Simulation summary

When Mn substituting for P in AgCu2PS4 (space group Pmn21) (1 in 4) is calculated with r2SCAN+rVV10, the total spin magnetic moment of the cell is 2 Bohr magnetons and the maximum spin magnetic moment on a single atom is 2.639 Bohr magnetons.